Calculated properties

Task: estimate the PBEsol ΔSCF on r2SCAN+rVV10 geometries result for an O atom (bonded to C and Si, and to Zr of the surface; one of 3 alike) of intact adsorbed Si(OEt)4 on clean monoclinic ZrO2(-111) surface (adsorbate coverage of 0.75 per nm²) (remark: not checked against measurements).
Answer: O 1s core-level shift (CLS) referenced to O bonded to C and Si in gas-phase tetraethoxysilane -0.02 eV

Q: What does r2SCAN ΔSCF give for an O atom (of a hydroxyl; neighbours Ga at 1.91 Å (which has 5 O), In at 2.37 Å (6 O); H at 0.974 Å; 0.97 Å from the defect) at interstitial H (charge +1; as a hydroxyl; nearest metals Ga at 2.3 Å, Ga at 2.6 Å, In at 2.6 Å, In at 3.0 Å and Ga at 3.0 Å) in amorphous In-Ga-Zn-O (In:Ga:Zn = 2:3:1) (remark: a learned potential made the glass; without the cell's charged background, about 0.2 eV higher per unit of positive charge)?
A: The XPS chemical shift ΔEb of the O 1s level relative to its mean in the defect-free film is 1.14 eV.

Task: estimate the PBEsol ΔSCF on HSE06 geometries result for an O atom (bonded to 1 Zn at 1.95 Å and 2 In at 2.01 to 2.06 Å; 5.6 Å from the defect's centre; 4.5 Å into the amorphous InGaZnO4 from the other interface) at an O vacancy (charge 0; 6.3 Å into the amorphous InGaZnO4 from the interface) in a stack of a-HfO2/a-InGaZnO4 stack (remark: atoms' shifts narrowly missed their lab check; one small model of the interface; includes a wider rearrangement of the stack).
Answer: XPS binding-energy shift of O 1s from the same atom's defect-free value -0.07 eV, O 1s ΔBE, initial-state part (with defect minus without, same atom) -0.15 eV and core-hole screening contribution to the O 1s shift with respect to the same atom in the absence of the defect 0.08 eV

Task: estimate the HSE06 ΔSCF on HSE06+D3(BJ) geometries result for an O atom (bonded to 3 Hf at 2.07 to 2.19 Å; 4.1 Å from the defect's centre; 3.0 Å into the amorphous HfO2 from the interface) at an O vacancy (charge +2; 1.5 Å into the amorphous HfO2 from the interface) in a stack of amorphous HfO2 on single-layer WSe2 (remark: atoms' shifts narrowly missed their lab check; one small model of the interface; includes a wider rearrangement of the stack).
Answer: XPS binding-energy shift of O 1s from the same atom's defect-free value 0.75 eV

Q: What does r2SCAN ΔSCF give for an O atom (neighbours Zn at 1.88 Å (which has 4 O), Zn at 1.96 Å (4 O), Zn at 1.97 Å (4 O), Zn at 2.04 Å (3 O); 3.03 Å from the defect) at interstitial H (charge -1; as H on metal; nearest metals Zn at 1.6 Å, Ga at 2.1 Å, Ga at 2.4 Å, Zn at 3.0 Å and Zn at 3.1 Å) in amorphous oxide of Ga and Zn in the atomic ratio 1:1 (remark: not checked against measurements; a learned potential made the glass; usually not the lowest form at this charge; without the cell's charged background, about 0.2 eV higher per unit of positive charge)?
A: The XPS chemical shift ΔEb of the O 1s level relative to its mean in the defect-free film is -0.42 eV.

Q: What does PBEsol ΔSCF on r2SCAN+rVV10 geometries give for an O atom (bonded to C and Hf; O-C 1.43 Å, O-Hf 1.97 Å; one of 2 alike) of intact adsorbed Hf(OtBu)4 on amorphous Al2O3 with 7.2 OH per nm² (coverage 0.45 per nm²) (remark: not checked against measurements; one small patch, and a learned potential made the glass; the surface is metastable, as it has a lower form; partly dissociated, with a bond stretched by over 18%; a bond of the surface opens)?
A: The core-level O 1s binding-energy shift (relative to O bonded to C and Hf in gaseous Hf(OtBu)4) is -0.83 eV.

Task: estimate the r2SCAN ΔSCF on r2SCAN+rVV10 geometries result for an O atom (in C4H10O3P; bonded to H and P; donating an H bond to O) of reacted BuPO3H2 (split into C4H10O3P (on Mo) and H (on O)) on O(2×1)/Mo(110) with threefold-hollow adsorption at θ_O = 0.5 (adsorbate coverage of 0.55 per nm²) (remark: not checked against measurements; other products may be lower).
Answer: core-level O 1s binding-energy shift (relative to O bonded to H and P in gaseous BuPO3H2, after adding the adsorbate-free surface's work function) -1.00 eV, initial-state part of the O 1s shift (relative to O bonded to H and P in gaseous BuPO3H2, after adding the adsorbate-free surface's work function) 1.07 eV and final-state (screening) part of the O 1s shift (relative to O bonded to H and P in gaseous BuPO3H2, after adding the adsorbate-free surface's work function) -2.07 eV

Q: What does HSE06 ΔSCF on r2SCAN+rVV10 geometries give for an O atom (bonded to O, and to P of the surface) of intact adsorbed O2 on clean InP(110) surface (adsorbate coverage of 0.68 per nm²) (remark: not checked against measurements; a bond of the surface opens; less sure, as electrons probably drifted into a level that the hole pulls down)?
A: The O 1s binding energy shift relative to O bonded to 2 H in gas-phase H2O is -2.79 eV.

Q: What does r2SCAN ΔSCF give for an O atom (bonded to 4 Al at 1.78 to 2.16 Å; 5.2 Å into the amorphous Al2O3 from the electrode's outer plane) in a stack of non-crystalline Al2O3 confined between the (001) faces of two TaN electrodes (remark: atoms' shifts narrowly missed their lab check; one small model of the interface; the stack has a lower, rebuilt form; the shift's zero is unsure by a few tenths of an eV)?
A: The oxygen 1s binding energy minus its average over the amorphous Al2O3 region 3 to 5.5 Å away from the metal is 0.57 eV.

Q: What does HSE06 ΔSCF on r2SCAN+rVV10 geometries give for an O atom (bonded to Mo) of intact adsorbed MoO2Cl2 on Si0.5Ge0.5(100)-p(2×2) (clean, asymmetric-dimer model) (adsorbate coverage of 0.82 per nm²) (remark: not checked against measurements; one random arrangement of the alloy; at best metastable, as a reacted form is lower; less sure, as electrons probably drifted into a level that the hole pulls down)?
A: The O 1s binding energy shift relative to O bonded to Mo in gas-phase MoO2Cl2 is -2.37 eV.

Q: What does HSE06 ΔSCF on r2SCAN geometries give for an O atom (neighbours Zn at 1.97 Å (which has 4 O), Zn at 2.02 Å (4 O), In at 2.15 Å (5 O), In at 2.32 Å (5 O)) in amorphous oxide of In and Zn in the atomic ratio 1:1 (undefected host, quenched structure no. 5) (remark: not checked against measurements; a learned potential made the glass)?
A: The XPS chemical shift ΔEb of the O 1s level relative to its mean in the defect-free film is 0.16 eV.

Q: What does r2SCAN ΔSCF give for an O atom (neighbours In at 2.08 Å (which has 5 O), In at 2.14 Å (5 O), In at 2.20 Å (6 O), Zn at 2.28 Å (5 O); 3.66 Å from the defect) at an O vacancy holding two H (charge 0; as two H on metals; the missing O was bonded to 3 In; nearest metals In at 1.8 Å, In at 2.2 Å, In at 2.3 Å, In at 3.1 Å and In at 3.3 Å) in amorphous oxide of In and Zn in the atomic ratio 5:1 (remark: not checked against measurements; a learned potential made the glass; includes a lasting rearrangement of the glass)?
A: The XPS chemical shift ΔEb of the O 1s level relative to its mean in the defect-free film is -0.30 eV.

Task: estimate the r2SCAN ΔSCF on HSE06 geometries result for an O atom (bonded to 1 H at 0.96 Å, 1 Zn at 1.96 Å and 2 In at 2.20 to 2.36 Å; bonded to the added H; 3.1 Å into the amorphous InGaZnO4 from the interface) at an O vacancy with added H (charge +3; 2.1 Å into the amorphous InGaZnO4 from the interface) in a stack of a-Al2O3/a-InGaZnO4 stack (remark: atoms' shifts narrowly missed their lab check; one small model of the interface; includes a wider rearrangement of the stack; an unsure alignment; atoms move off their sites; the passivant doesn't stay bonded at the defect).
Answer: XPS binding-energy shift of O 1s from the same atom's defect-free value 2.47 eV

Task: estimate the r2SCAN ΔSCF on r2SCAN+rVV10 geometries result for an O atom (in C7H9MgO3; bonded to C and O; one of 2 alike) of the adsorbed product of the step O-Mg(EtCp)* + O3 → O-Mg(EtCpO3)* (earlier: Mg(EtCp)2 binds at O-H and loses EtCp as EtCpH) on α-cristobalite SiO2(101) with 4.9 single silanols per nm² (coverage 0.61 per nm²) (remark: not checked against measurements; the product may have lower forms; less sure, as electrons probably drifted into a level that the hole pulls down).
Answer: O 1s binding energy shift relative to O bonded to O in gas-phase O3 -3.73 eV and core-hole relaxation part of ΔEB(O 1s) w.r.t. O bound to a neighbouring O in gas-phase O3 -1.67 eV

Task: estimate the HSE06 ΔSCF on r2SCAN geometries result for an O atom (neighbours Ga at 1.87 Å (which has 5 O), Ga at 1.95 Å (6 O), Ga at 1.98 Å (5 O), Ga at 2.34 Å (4 O); 3.74 Å from the defect) at an O vacancy (charge 0; the missing O was bonded to 3 Ga; nearest metals Ga at 1.5 Å, Ga at 1.6 Å, Ga at 2.2 Å, Ga at 3.1 Å and Zn at 3.5 Å) in amorphous oxide of Ga and Zn in the atomic ratio 5:1 (remark: not checked against measurements; a learned potential made the glass).
Answer: XPS chemical shift ΔEb of the O 1s level relative to its mean in the defect-free film -0.20 eV

Task: estimate the LAK ΔSCF on r2SCAN geometries result for an O atom (of a hydroxyl; neighbours In at 2.11 Å (which has 5 O), Ga at 2.15 Å (5 O), In at 2.33 Å (6 O); H at 0.982 Å; 0.98 Å from the defect) at interstitial H (charge -1; as a hydroxyl; nearest metals Ga at 2.4 Å, Ga at 2.5 Å, In at 2.6 Å, In at 2.9 Å and Ga at 3.3 Å) in amorphous In-Ga-Zn-O (In:Ga:Zn = 3:2:1) (remark: a learned potential made the glass; metals trap two of the electrons, and in HSE06 such forms are almost never as stable as charge +1; without the cell's charged background, about 0.2 eV higher per unit of positive charge).
Answer: XPS chemical shift ΔEb of the O 1s level relative to its mean in the defect-free film 1.60 eV

Q: What does r2SCAN ΔSCF on HSE06 geometries give for an O atom (bonded to 1 S at 1.61 Å, 1 Al at 1.93 Å and 1 In at 2.35 Å; bonded to the added S; 1.8 Å into the amorphous In3GaZn2O8 from the interface) at an O vacancy with added S (charge +6; 1.1 Å into the amorphous In3GaZn2O8 from the interface) in a stack of a-Al2O3/a-In3GaZn2O8 stack (remark: atoms' shifts narrowly missed their lab check; one small model of the interface; includes a wider rearrangement of the stack; an unsure alignment; atoms move off their sites; the passivant doesn't stay bonded at the defect)?
A: The O 1s binding energy shift relative to the average inside the defect-free amorphous In3GaZn2O8 is 4.53 eV.

Task: estimate the r2SCAN ΔSCF on r2SCAN+rVV10 geometries result for an O atom (bonded to C and Ti, and to Cu of the surface; one of 2 alike) of intact adsorbed Ti(OMe)4 on clean Cu(111) (adsorbate coverage of 1.14 per nm²) (remark: not checked against measurements).
Answer: core-level O 1s binding-energy shift (relative to O bonded to C and Ti in gaseous Ti(OMe)4, after adding the adsorbate-free surface's work function) -0.42 eV, initial-state part of the O 1s shift (relative to O bonded to C and Ti in gaseous Ti(OMe)4, after adding the adsorbate-free surface's work function) 1.97 eV and final-state (screening) part of the O 1s shift (relative to O bonded to C and Ti in gaseous Ti(OMe)4, after adding the adsorbate-free surface's work function) -2.39 eV

Q: What does r2SCAN ΔSCF on HSE06 geometries give for an O atom (bonded to 1 H at 0.97 Å, 2 In at 2.14 to 2.20 Å and 1 Zn at 2.21 Å; bonded to the added H; 0.6 Å into the amorphous InGaZnO4 from the interface) at a Ga vacancy with added H (charge -2; 1.1 Å into the amorphous InGaZnO4 from the interface) in a stack of amorphous SiO2 on an amorphous InGaZnO4 substrate (structural model 2) (remark: atoms' shifts narrowly missed their lab check; one small model of the interface; includes a wider rearrangement of the stack; atoms move off their sites)?
A: The XPS binding-energy shift of O 1s from the same atom's defect-free value is 0.89 eV.

Task: estimate the HSE06 ΔSCF on r2SCAN geometries result for an O atom (neighbours Ga at 1.83 Å (which has 4 O), Ga at 1.87 Å (4 O), Zn at 1.93 Å (4 O)) in amorphous In-Ga-Zn oxide (In:Ga:Zn = 1:2:1) (defect-free, quenched sample 7) (remark: not checked against measurements; a learned potential made the glass).
Answer: XPS chemical shift ΔEb of the O 1s level relative to its mean in the defect-free film 0.94 eV

Task: estimate the LAK ΔSCF on r2SCAN geometries result for an O atom (neighbours Zn at 1.95 Å (which has 4 O), In at 2.12 Å (6 O), In at 2.14 Å (5 O), In at 2.29 Å (6 O)) in amorphous In-Ga-Zn-O (In:Ga:Zn = 1:1:2) (undefected host, quenched structure no. 7) (remark: not checked against measurements; a learned potential made the glass).
Answer: XPS chemical shift ΔEb of the O 1s level relative to its mean in the defect-free film -0.29 eV

Task: estimate the HSE06 ΔSCF result for an O atom (bonded to 1 H at 0.98 Å, 1 Zn at 1.95 Å and 1 Hf at 2.15 Å; bonded to the added H; 0.2 Å into the amorphous HfO2 from the interface) at an O vacancy with added H (charge +3; 1.0 Å into the amorphous HfO2 from the interface) in a stack of amorphous HfO2 on amorphous InGaZn4O7 (remark: atoms' shifts narrowly missed their lab check; one small model of the interface; includes a wider rearrangement of the stack; atoms move off their sites; the passivant doesn't stay bonded at the defect).
Answer: O 1s binding energy shift relative to the average inside the defect-free amorphous HfO2 2.23 eV

Q: What does PBEsol ΔSCF on r2SCAN geometries give for Ca on Ga's site next to a vacancy of O in beta-Ga2O3 (C2/m) (charge -1, on the O site with 3 Ga at 1.84 to 1.94 Å and the Ga site with 6 O at 1.94 to 2.07 Å, atom: O with 2 Ga at 1.80 to 1.90 Å and 1 Ca at 2.20 Å, 2.2 Å from the defect) (remark: such values missed their lab check)?
A: The O 1s core-level shift relative to the same site in the perfect crystal is -0.96 eV and the O 1s BE shift referenced to the mean over O sites in the pristine host is -1.18 eV.

Task: estimate the r2SCAN ΔSCF result for Zr_Hf–Ca_Hf in m-HfO2 (charge -2, atom: O with 1 Zr at 1.96 Å, 1 Hf at 2.05 Å and 1 Ca at 2.21 Å, 2.0 Å from the defect) (remark: such values missed their lab check).
Answer: O 1s core-level shift relative to the same site in the perfect crystal -1.00 eV, O 1s BE shift referenced to the mean over O sites in the pristine host -1.24 eV, initial-state term of ΔEB(O 1s) (defective minus perfect crystal, same site) -0.95 eV and screening contribution to the O 1s binding-energy shift with respect to the corresponding site in the pristine crystal -0.05 eV